## zirconium nitride (P6_3/mmc), -1% uniaxial strain along [1-100]
GGA-PBE results
remark: doubtful
mean Fermi velocity: 4.593 10⁵ m/s

## CoNiGeSi (P4mm)
GGA-PBE results
mean Fermi velocity: 3.225 10⁵ m/s

## L12 YAl3 (Pm-3m)
GGA-PBEsol results
remark: doubtful
mean Fermi velocity: 7.771 10⁵ m/s

## RhRu (R-3m), -1.5% biaxial strain in the (11-20) plane
r²SCAN results
mean Fermi velocity: 6.394 10⁵ m/s
mean in-plane stress, positive in tension: -10.60 GPa

## B2 PdMg
DFT-LDA results
remark: doubtful
mean Fermi velocity: 6.097 10⁵ m/s

## NbTiN2 (P4/mmm)
GGA-PBEsol results
remark: doubtful
mean Fermi velocity: 7.714 10⁵ m/s

## GaAgOSe (R3m)
DFT-LDA results
remark: doubtful
mean Fermi velocity: 4.558 10⁵ m/s

## WC-type vanadium nitride, +1% uniaxial strain along [1-100]
RPBE results
mean Fermi velocity: 2.461 10⁵ m/s

## Heusler MnCo2Sb (Fm-3m)
rSCAN results
mean Fermi velocity: 8.143 10⁵ m/s
largest spin moment on one atom: 3.636 μB

## ZnTa2Si (Pmmm)
SCAN results
remark: doubtful
mean Fermi velocity: 6.240 10⁵ m/s

## 3C-silver
PBE+rVV10L results
mean Fermi velocity: 14.19 10⁵ m/s

## AlAgOSe (Pmm2), at 2 GPa
revPBE+D3(BJ) results
mean Fermi velocity: 4.980 10⁵ m/s